Computed values

[HSE06] beta-trisilicon tetranitride, substitutional Tc on the Si site, charge 0, spin 1/2, about Cs symmetry, nucleus: Si with 4 N at 1.71 to 1.75 Å, 3.27 Å from the atom with the most spin, mean of 2 alike (remark: the isotropic part lacks core polarization): weakest principal silicon-29 hyperfine coupling = -21.2 MHz, median-magnitude eigenvalue of A(²⁹Si) = -21.4 MHz, silicon-29 hyperfine interaction along the principal axis of strongest coupling = -26.4 MHz
[HSE06] 4H-SiC (P63mc), Ga on Si's site next to Ti on Si's site, 4H polytype, charge 0, spin 1/2, on the hexagonal site of Si and the quasi-cubic site of Si, about Cs symmetry, nucleus: Si with 4 C at 1.86 to 1.89 Å, 1.86 Å from the atom with the most spin, mean of 2 alike (remark: probably depends on the cell's size; the isotropic part lacks core polarization): weakest principal silicon-29 hyperfine coupling = 11.3 MHz, median-magnitude eigenvalue of A(²⁹Si) = 11.6 MHz, silicon-29 hyperfine interaction along the principal axis of strongest coupling = 12.0 MHz
[HSE06] zinc-blende Si₀.₅Ge₀.₅ (F-43m), substitutional Pd on the Si site, an ordered alloy, charge +1, spin 1/2, about C3v symmetry, nucleus: Si with 4 Ge at 2.39 to 2.41 Å, 6.19 Å from the atom with the most spin, mean of 3 alike (remark: sensitive to the k-mesh; the isotropic part lacks core polarization): weakest principal silicon-29 hyperfine coupling = -13.5 MHz, median-magnitude eigenvalue of A(²⁹Si) = -14.1 MHz, silicon-29 hyperfine interaction along the principal axis of strongest coupling = -26.9 MHz
[HSE06] elemental silicon, complex formed by a N substitutional and a Se substitutional, charge 0, spin 1/2, about C3v symmetry, nucleus: Si with 1 N at 1.83 Å and 3 Si at 2.36 to 2.43 Å, 4.62 Å from the atom with the most spin, mean of 3 alike (remark: the cell is far too small for this state; sensitive to the k-mesh; rough, as it's sensitive to the k-mesh; the isotropic part lacks core polarization): weakest principal silicon-29 hyperfine coupling = -3.11 MHz, median-magnitude eigenvalue of A(²⁹Si) = -3.31 MHz, silicon-29 hyperfine interaction along the principal axis of strongest coupling = -6.54 MHz
[HSE06] α-quartz silicon(IV) oxide, complex formed by substitutional Mg on the Si site and substitutional Mg on the Si site, charge -1, spin 1/2, about C1 symmetry, nucleus: Si with 4 O at 1.56 to 1.64 Å, 3.88 Å from the atom with the most spin (remark: the isotropic part lacks core polarization): weakest principal silicon-29 hyperfine coupling = -1.81 MHz, median-magnitude eigenvalue of A(²⁹Si) = -2.13 MHz, silicon-29 hyperfine interaction along the principal axis of strongest coupling = -3.75 MHz